DFT results

Calculations on AcCsTeSe (R3m) (+1% strain along [11-20], no Poisson relaxation) with MACE-MPA-0 (machine-learned potential) yield an energy relative to the unstrained cell of 0.631 meV/atom and a uniaxial stress, positive in tension of 0.459 GPa.
Calculations on GaNaO2 (R-3m) (biaxially strained by +3% in the (0001) plane) with r²SCAN yield an energy relative to the unstrained cell of 20.45 meV/atom and a mean in-plane stress, positive in tension of 10.19 GPa.